DFT results

| compound | case | method | remark | result |
|---|---|---|---|---|
| SiHF$_{2}$* → SiHF* + F* on the Si-terminated Mo$_{3}$Si(110) surface | - | harmonic transition-state theory on RPBE//rev-vdW-DF2 | - | base-10 logarithm of the forward reaction rate constant in s⁻¹ at 200 °C 7.2; base-10 logarithm of the forward reaction rate constant in s⁻¹ at 300 °C 8.2; base-10 logarithm of the forward reaction rate constant in s⁻¹ at 400 °C 8.8; log10 of the reverse rate constant in s⁻¹ at 300 °C, per site at unit coverages 9.6 |
| the reaction SiClN(C(CH3)(NCH(CH3)2))(CH(CH3)2)* → SiN(C(CH3)(NCH(CH3)2))(CH(CH3)2)* + Cl* on Ni-terminated δ-Ni2Si(100) (axes b < a < c) | - | harmonic transition-state theory on r2SCAN+rVV10//rev-vdW-DF2 | the same calculation in rev-vdW-DF2 missed its lab check on barriers | base-10 logarithm of the forward reaction rate constant in s⁻¹ at 200 °C 10.3; base-10 logarithm of the forward reaction rate constant in s⁻¹ at 300 °C 10.7; base-10 logarithm of the forward reaction rate constant in s⁻¹ at 400 °C 11.0 |
| loss of one H atom from adsorbed N2H4 to the Rh(211) surface, leaving NH2NH* and H*, at a NH precoverage of 9.4 per nm² | cell cross-section 1.07 nm^2 | harmonic transition-state theory on rev-vdW-DF2 | this method missed its lab check on clean surfaces' barriers; the surface itself rearranges | base-10 logarithm of the forward reaction rate constant in s⁻¹ at 200 °C 2.4; base-10 logarithm of the forward reaction rate constant in s⁻¹ at 300 °C 4.1; base-10 logarithm of the forward reaction rate constant in s⁻¹ at 400 °C 5.2; log10 of the reverse rate constant in s⁻¹ at 300 °C, per site at unit coverages 2.0; log10 of the unblocked reaction probability per gas-surface encounter at 300 °C (no blocking by the layer) -6.5 |
| elementary step WCl$_{6}$* + Zn* → WCl$_{5}$* + ZnCl* on W(110) | - | harmonic transition-state theory on optB88-vdW//rev-vdW-DF2 | the same calculation in rev-vdW-DF2 missed its lab check on barriers; only an estimate, as no saddle converged | base-10 logarithm of the per-site forward rate constant in s⁻¹ at 200 °C and unit coverages 12.8; base-10 logarithm of the per-site forward rate constant in s⁻¹ at 300 °C and unit coverages 12.7; base-10 logarithm of the per-site forward rate constant in s⁻¹ at 400 °C and unit coverages 12.6; log10 of the reverse rate constant in s⁻¹ at 300 °C, per site at unit coverages -15.6 |
| loss of one H atom from adsorbed CCHCHCHC to the Ru(10$\bar{1}$5) surface, leaving CCHCHCC* and H* | - | harmonic transition-state theory on optB88-vdW//rev-vdW-DF2 | the same calculation in rev-vdW-DF2 missed its lab check on barriers | base-10 logarithm of the forward reaction rate constant in s⁻¹ at 200 °C 4.5; base-10 logarithm of the forward reaction rate constant in s⁻¹ at 300 °C 6.1; base-10 logarithm of the forward reaction rate constant in s⁻¹ at 400 °C 7.2; log10 of the reverse rate constant in s⁻¹ at 300 °C, per site at unit coverages 6.6 |
| the reaction Al(iPr-amd)(CH3)* → Al(CH3)* + iPr-amd* on Al-terminated θ-CuAl2(001) | iPr-amd: N,N'-diisopropylacetamidinate | harmonic transition-state theory on RPBE//rev-vdW-DF2 | the saddle has no imaginary mode on a rigid slab | base-10 logarithm of the forward reaction rate constant in s⁻¹ at 200 °C 4.3; base-10 logarithm of the forward reaction rate constant in s⁻¹ at 300 °C 5.8; base-10 logarithm of the forward reaction rate constant in s⁻¹ at 400 °C 6.8; log10 of the reverse rate constant in s⁻¹ at 300 °C, per site at unit coverages -2.5 |
| SiClOC(CH$_{3}$)(CHC(CH$_{3}$)(O))* → SiOC(CH$_{3}$)(CHC(CH$_{3}$)(O))* + Cl* on the Si-terminated PtSi(011) surface (b < a < c) | - | harmonic transition-state theory on optB88-vdW//rev-vdW-DF2 | the same calculation in rev-vdW-DF2 missed its lab check on barriers | base-10 logarithm of the forward reaction rate constant in s⁻¹ at 200 °C 7.7; base-10 logarithm of the forward reaction rate constant in s⁻¹ at 300 °C 8.5; base-10 logarithm of the forward reaction rate constant in s⁻¹ at 400 °C 9.1; log10 of the reverse rate constant in s⁻¹ at 300 °C, per site at unit coverages 8.6 |
| reaction Co(Cp)* → Co* + (Cp)* on Co/Si-terminated CoSi2(110) | - | harmonic transition-state theory on r2SCAN+rVV10//rev-vdW-DF2 | the same calculation in rev-vdW-DF2 missed its lab check on barriers | base-10 logarithm of the forward reaction rate constant in s⁻¹ at 200 °C 9.5; base-10 logarithm of the forward reaction rate constant in s⁻¹ at 300 °C 10.3; base-10 logarithm of the forward reaction rate constant in s⁻¹ at 400 °C 10.9; log10 of the reverse rate constant in s⁻¹ at 300 °C, per site at unit coverages 7.2 |
| reaction Co(CH3C(O)CHC(CH2)O)(acac)* → Co(acac)* + CH3C(O)CHC(CH2)O* on Al/Co-terminated CoAl(110) | acac: acetylacetonate | harmonic transition-state theory on RPBE//rev-vdW-DF2 | the program warned about an electronic state; the barrier may be far too high, as the path may not begin at the reactant's lowest pose; DFT didn't follow the whole path | base-10 logarithm of the forward reaction rate constant in s⁻¹ at 200 °C 10.8; base-10 logarithm of the forward reaction rate constant in s⁻¹ at 300 °C 11.3; base-10 logarithm of the forward reaction rate constant in s⁻¹ at 400 °C 11.6; log10 of the reverse rate constant in s⁻¹ at 300 °C, per site at unit coverages 9.0 |
| SiBrCl$_{3}$* → SiBrCl$_{2}$* + Cl* on the Si-terminated Mo$_{5}$Si$_{3}$(110) surface | - | harmonic transition-state theory on r2SCAN+rVV10//rev-vdW-DF2 | the same calculation in rev-vdW-DF2 missed its lab check on barriers | base-10 logarithm of the forward reaction rate constant in s⁻¹ at 200 °C 5.7; base-10 logarithm of the forward reaction rate constant in s⁻¹ at 300 °C 6.8; base-10 logarithm of the forward reaction rate constant in s⁻¹ at 400 °C 7.7; log10 of the reverse rate constant in s⁻¹ at 300 °C, per site at unit coverages -6.5; log10 of the reaction probability per incident gas molecule at 300 °C -6.0 |
| reaction SiH$_{4}$* + Cl* → SiH$_{3}$* + HCl* on Si-terminated tetragonal MoSi$_{2}$(112) | - | harmonic transition-state theory on r2SCAN+rVV10//rev-vdW-DF2 | the same calculation in rev-vdW-DF2 missed its lab check on barriers | base-10 logarithm of the per-site forward rate constant in s⁻¹ at 200 °C and unit coverages -3.9; base-10 logarithm of the per-site forward rate constant in s⁻¹ at 300 °C and unit coverages -1.3; base-10 logarithm of the per-site forward rate constant in s⁻¹ at 400 °C and unit coverages 0.6; log10 of the reverse rate constant in s⁻¹ at 300 °C, per site at unit coverages 4.8 |
| the reaction BHF2* → BF2* + H* on Mo(110) | - | harmonic transition-state theory on RPBE//rev-vdW-DF2 | - | base-10 logarithm of the forward reaction rate constant in s⁻¹ at 200 °C 13.0; base-10 logarithm of the forward reaction rate constant in s⁻¹ at 300 °C 13.1; base-10 logarithm of the forward reaction rate constant in s⁻¹ at 400 °C 13.1; log10 of the reverse rate constant in s⁻¹ at 300 °C, per site at unit coverages 10.9; log10 of the reaction probability per incident gas molecule at 300 °C -0.1 |
| the reaction Ta(NH3)Cl3* → Ta(HCl)(NH2)Cl2* on N-terminated ε-TaN(10-11) | - | harmonic transition-state theory on rev-vdW-DF2 | this method missed its lab check on barriers | base-10 logarithm of the forward reaction rate constant in s⁻¹ at 200 °C -8.7; base-10 logarithm of the forward reaction rate constant in s⁻¹ at 300 °C -5.1; base-10 logarithm of the forward reaction rate constant in s⁻¹ at 400 °C -2.5; log10 of the reverse rate coefficient in s⁻¹ at 300 °C 6.3 |
| Cl transfer from Al(CH$_{3}$CH(CH$_{2}$)CH$_{3}$)3Cl* to the Al/Ni-terminated NiAl(110) surface to give Al(CH$_{3}$CH(CH$_{2}$)CH$_{3}$)3* and Cl* | - | harmonic transition-state theory on RPBE//rev-vdW-DF2 | - | base-10 logarithm of the forward reaction rate constant in s⁻¹ at 200 °C 12.7; base-10 logarithm of the forward reaction rate constant in s⁻¹ at 300 °C 12.8; base-10 logarithm of the forward reaction rate constant in s⁻¹ at 400 °C 12.9; log10 of the reverse rate constant in s⁻¹ at 300 °C, per site at unit coverages 12.8 |
| dissociation of adsorbed CHNH to adsorbed CNH and H on Sc/Si-terminated ScSi(010) (unit cell with c < a < b) | - | harmonic transition-state theory on optB88-vdW//rev-vdW-DF2 | the same calculation in rev-vdW-DF2 missed its lab check on barriers | base-10 logarithm of the forward reaction rate constant in s⁻¹ at 200 °C 5.1; base-10 logarithm of the forward reaction rate constant in s⁻¹ at 300 °C 6.5; base-10 logarithm of the forward reaction rate constant in s⁻¹ at 400 °C 7.5; log10 of the reverse rate constant in s⁻¹ at 300 °C, per site at unit coverages 5.1 |
| surface reaction Ti(NH$_{3}$)I$_{4}$_ads → Ti(NH$_{2}$)I$_{4}$_ads + H_ads on TiN(100), N/Ti termination | - | harmonic transition-state theory on RPBE//rev-vdW-DF2 | - | base-10 logarithm of the forward reaction rate constant in s⁻¹ at 200 °C -3.7; base-10 logarithm of the forward reaction rate constant in s⁻¹ at 300 °C -1.0; base-10 logarithm of the forward reaction rate constant in s⁻¹ at 400 °C 0.9; log10 of the reverse rate constant in s⁻¹ at 300 °C, per site at unit coverages 4.6 |
| loss of the cyclo-CCHCHCHCH ligand from Ir(cyclo-CCHCHCHCH)(CH$_{2}$CHCHCH$_{2}$)* to the Ir(111) surface, leaving Ir(CH$_{2}$CHCHCH$_{2}$)* | - | harmonic transition-state theory on RPBE//rev-vdW-DF2 | the saddle has no imaginary mode on a rigid slab | base-10 logarithm of the forward reaction rate constant in s⁻¹ at 200 °C 3.2; base-10 logarithm of the forward reaction rate constant in s⁻¹ at 300 °C 5.0; base-10 logarithm of the forward reaction rate constant in s⁻¹ at 400 °C 6.3; log10 of the reverse rate constant in s⁻¹ at 300 °C, per site at unit coverages 5.6 |
| C$_{2}$H$_{5}$* → C$_{2}$H$_{4}$* + H* on the Al-terminated Al$_{3}$Ti(110) surface | - | harmonic transition-state theory on rev-vdW-DF2 | this method missed its lab check on barriers | base-10 logarithm of the forward reaction rate constant in s⁻¹ at 200 °C 0.5; base-10 logarithm of the forward reaction rate constant in s⁻¹ at 300 °C 2.6; base-10 logarithm of the forward reaction rate constant in s⁻¹ at 400 °C 4.1; log10 of the reverse rate constant in s⁻¹ at 300 °C, per site at unit coverages 7.5 |
| SiFI$_{2}$* → SiFI* + I* on the Si-terminated tetragonal WSi$_{2}$(112) surface | - | harmonic transition-state theory on rev-vdW-DF2 | this method missed its lab check on barriers; the surface itself rearranges | base-10 logarithm of the forward reaction rate constant in s⁻¹ at 200 °C 12.3; base-10 logarithm of the forward reaction rate constant in s⁻¹ at 300 °C 12.3; base-10 logarithm of the forward reaction rate constant in s⁻¹ at 400 °C 12.3; log10 of the reverse rate constant in s⁻¹ at 300 °C, per site at unit coverages 9.4 |
| reaction ScCp2Cl* → ScCpCl* + (Cp)* on Al/Sc-terminated Al3Sc(111) | - | harmonic transition-state theory on rev-vdW-DF2 | this method missed its lab check on barriers; DFT didn't follow the whole path | base-10 logarithm of the forward reaction rate constant in s⁻¹ at 200 °C 10.4; base-10 logarithm of the forward reaction rate constant in s⁻¹ at 300 °C 10.7; base-10 logarithm of the forward reaction rate constant in s⁻¹ at 400 °C 11.0; log10 of the reverse rate constant in s⁻¹ at 300 °C, per site at unit coverages 3.3; log10 of the reaction probability per incident gas molecule at 300 °C 0.0 |
| surface reaction CH$_{3}$NH$_{2}$_ads → CH$_{2}$NH$_{2}$_ads + H_ads on HfN(100), Hf/N termination | - | harmonic transition-state theory on optB88-vdW//rev-vdW-DF2 | the same calculation in rev-vdW-DF2 missed its lab check on barriers; the program warned about an electronic state | base-10 logarithm of the forward reaction rate constant in s⁻¹ at 200 °C -1.3; base-10 logarithm of the forward reaction rate constant in s⁻¹ at 300 °C 1.0; base-10 logarithm of the forward reaction rate constant in s⁻¹ at 400 °C 2.6; log10 of the reverse rate constant in s⁻¹ at 300 °C, per site at unit coverages -1.7; log10 of the reaction probability per incident gas molecule at 300 °C -4.9 |
| reaction Cu(dmap)* → Cu* + dmap* on Cu(111) | dmap: 1-dimethylamino-2-propoxide | harmonic transition-state theory on RPBE//rev-vdW-DF2 | - | base-10 logarithm of the forward reaction rate constant in s⁻¹ at 200 °C 6.7; base-10 logarithm of the forward reaction rate constant in s⁻¹ at 300 °C 7.8; base-10 logarithm of the forward reaction rate constant in s⁻¹ at 400 °C 8.5; log10 of the reverse rate constant in s⁻¹ at 300 °C, per site at unit coverages 12.5 |
| decomposition of *CCHCHCHC to *CHCHCHC and *C over γ-TiAl(110) with Al termination | - | harmonic transition-state theory on optB88-vdW//rev-vdW-DF2 | the same calculation in rev-vdW-DF2 missed its lab check on barriers | base-10 logarithm of the forward reaction rate constant in s⁻¹ at 200 °C -3.8; base-10 logarithm of the forward reaction rate constant in s⁻¹ at 300 °C -1.0; base-10 logarithm of the forward reaction rate constant in s⁻¹ at 400 °C 1.0; log10 of the reverse rate constant in s⁻¹ at 300 °C, per site at unit coverages 0.4 |
| surface reaction CH$_{3}$CNCH$_{2}$_ads → CH$_{3}$CNCH_ads + H_ads on IrAl(110), Al/Ir termination | - | harmonic transition-state theory on RPBE//rev-vdW-DF2 | - | base-10 logarithm of the forward reaction rate constant in s⁻¹ at 200 °C 12.0; base-10 logarithm of the forward reaction rate constant in s⁻¹ at 300 °C 12.3; base-10 logarithm of the forward reaction rate constant in s⁻¹ at 400 °C 12.6; log10 of the reverse rate constant in s⁻¹ at 300 °C, per site at unit coverages 4.5 |